DFT results

GeS (germanium monosulfide) in Amm2, neutral Ge_S (4-fold site), 24-atom cell; DFT-LDA; density of states within about 0.4 eV of the Fermi level: 0.219 states/eV per atom
NbMoW4CN5 in Pm; HSE06 hybrid DFT (remark: doubtful: this method may have relaxed the cell to another structure than the given one); density of states within about 0.4 eV of the Fermi level: 0.302 states/eV per atom; energy of mixing from NbW5CN5 and NbMo5CN5 in the Pm structure: -13.93 meV/atom
Ba6NO3F2 in C2/m, Cs_Ba (site 2 of 2), 1 in 18; DFT (PBEsol); density of states within about 0.4 eV of the Fermi level: 0.160 states/eV per atom
Y5Ir2Ga in Fmmm, La substituting for Y (3-fold site), 1 in 20; HSE06 hybrid DFT; density of states within about 0.4 eV of the Fermi level: 0.777 states/eV per atom
Sr2Cu4GeAs3 in C222, Hf_Sr, 1 in 6; r2SCAN meta-GGA; density of states within about 0.4 eV of the Fermi level: 0.219 states/eV per atom
Ir3InAl2 in P4/mmm, neutral V_Ir (8-fold site), 24-atom cell; r²SCAN-L; density of states within about 0.4 eV of the Fermi level: 0.279 states/eV per atom
V2Pd3 in I4/mmm, Co_Pd (next to 4 Pd and 8 V), 1 in 15; r2SCAN meta-GGA; density of states within about 0.4 eV of the Fermi level: 0.907 states/eV per atom
TaNbRu5Co in P4/mmm; r²SCAN+rVV10+SOC; density of states within about 0.4 eV of the Fermi level: 1.050 states/eV per atom
khatyrkite (Al2Cu); LAK; density of states within about 0.4 eV of the Fermi level: 0.326 states/eV per atom
CuSnSb in P3m1; TASK; density of states within about 0.4 eV of the Fermi level: 0.353 states/eV per atom
Ta4GeS7 in R3m, middle pair; rVV10; density of states within about 0.4 eV of the Fermi level: 0.586 states/eV per atom; interaction energy of the pair (negative for attraction): 0.034 eV
Sc6SnSe5 in C2/m, neutral V_Se (site 3 of 3), 36-atom cell; r2SCAN meta-GGA; density of states within about 0.4 eV of the Fermi level: 0.532 states/eV per atom
CaAg2In2 in Fmmm; SOGGA11; density of states within about 0.4 eV of the Fermi level: 0.439 states/eV per atom
SrCa2Zn9 in R-3m; WC; density of states within about 0.4 eV of the Fermi level: 0.411 states/eV per atom
PdTe (palladium monotelluride) in R3m, Bi_Te, 6.67% Bi; DFT (PBEsol); density of states within about 0.4 eV of the Fermi level: 0.432 states/eV per atom
SrZnSi in P63/mmc; HSEsol (remark: doubtful: the average over energy may be far from the value at the Fermi level itself, and can even change the other way); density of states within about 0.4 eV of the Fermi level: 0.164 states/eV per atom